Computed values

| compound | space group | theory | result |
|---|---|---|---|
| C24H27NO6 | P1 | r²SCAN+rVV10 | volume 9 Å³/atom |
| Ti1 V4 W2 | P1 | r2SCAN meta-GGA | volume 14 Å³/atom |
| ScCu5Al2 | P4/mmm | r2SCAN meta-GGA | states at the Fermi level 0.33 per eV per atom |
| Al15 Au3 Cu2 Y5 | I4mm | r2SCAN meta-GGA | theoretical band gap 0.0 eV |
| Ac1 Cl1 S1 | P21/c | HSE06 hybrid DFT | theoretical band gap 4.4 eV |
| Au2 Cl1 Cs6 I3 | C2/m | r²SCAN+rVV10 | formation energy -1.3 eV/atom |
| Rb2GdYS4 | P-3m1 | r²SCAN+rVV10 | theoretical least direct gap 2.68 eV |
| F6 Fe1 Ge2 | C2/c | r²SCAN+U+rVV10 | Curie Weiss temperature -3.3 K |